DFT results

low-density amorphous InGaZnO4 (5.24 g/cm³), O atom (bonded to 1 Ga and 2 Zn; 3.89 Å from the defect) at an O vacancy (charge 0; the missing O was bonded to 1 In and 3 Zn; nearest metals Zn at 1.8 Å, In at 1.9 Å, Zn at 2.3 Å and Zn at 2.7 Å) / DFT (r2SCAN) (remark: not checked against measurements; a learned potential made the glass; with the core hole its sign may differ) / initial-state ΔBE(O 1s) vs. the O mean in the defect-free film -0.25 eV / initial-state O 1s core-level shift (CLS) from the same atom's binding energy in the pristine structure -0.01 eV